Simulation summary

According to DFT-r2SCAN, Ar impurity at the (101̄2) symmetric tilt boundary with [12̄10] tilt axis in hexagonal close-packed Ru (Ru substitutional site, 1.3 Å off the boundary plane, 1 solute/0.69 nm²) (remark: this method missed its lab check) has a solute segregation energy, referenced to a substitutional site in bulk Ru (negative values favour segregation) of -0.79 eV.